Calculated properties

compound & space group & system & experiment & functional & work function [eV] \\
\hline
tetragonal Rb & I4/mmm, no. 139 & (001) facet, d$_{slab}$ = 16.0 Å & Rb (phase not stated): work function = 2.16 eV (average of many determinations) & r2SCAN meta-GGA & 2.1 \\
tetragonal Co$_4$Fe & I4/m, no. 87 & (110) facet, d$_{slab}$ = 13.2 Å & - & WC & 4.1 \\
monoclinic Ni$_6$PdFe$_2$ & C2/m, no. 12 & (001) facet, d$_{slab}$ = 7.1 Å & - & HSE06 hybrid DFT & 3.9 \\
VNi3 & - & (10-10) film, about 8 Å thick, with Cu for the outermost Ni & - & HSEsol & 4.9 \\